Calculated properties

- ZrAuAl in P-62m: r2SCAN sunlight absorbed by an opaque piece 45 %, daylight through a 10 nm film 20 %, width of hyperbolic range 0.00 eV, mean interband ε2 from 800 to 2500 nm 34
- TlCrBrCl2 in P4/mmm: r²SCAN+U+rVV10 states at the Fermi level 0.16 per eV per atom